DFT results

In2MnNa3 (space group Fd-3m) by PBE => magnetization M 0.62 μB/atom
CdS2SeTeZn3 (space group Cm), +1.5% biaxial strain in the (001) plane by r2SCAN => theoretical minimum direct energy gap 0.932 eV
ordered MoS0.5Se1.5 (space group P-3m1), +0.8% biaxial strain in the (0001) plane by GFN1-xTB (tight binding) (remark: doubtful: it relaxed to a cell whose proportions differ from the given one's by over 8%) => average volume per atom 20.0 A^3/atom
AlLiTe2 (space group I-42d), on the lattice of LiGaTe2 by HSE06 => theoretical minimum direct energy gap 3.211 eV
F6SnTl2 (space group P-3m1) by PBEsol => E_form -2.23 eV per atom
Pb3S2Te (space group I4/mmm) by MACE-MPA-0 (machine-learned potential) => E_form -0.45 eV per atom
MoO3, 2D slab by HSE06 => conduction band minimum below the vacuum level 6.40 eV
Se3Zr, 2D slab by optB86b-vdW => ionization potential 5.40 eV